Computed values

MgI2 (R-3m), (0001)-plane biaxial strain: -1.6% by SevenNet-l3i5+D3(BJ) (machine-learned potential) (remark: without LO-TO splitting) => top zone-centre optical mode 237 cm^-1
ordered Hf0.75Zr0.25O2 (Amm2), (100)-plane biaxial strain: +0.8% by r²SCAN => maximum first-shell Hf–neighbour separation r_max 2.060 angstrom, out-of-plane strain ε⊥ for the (100) orientation -0.608 %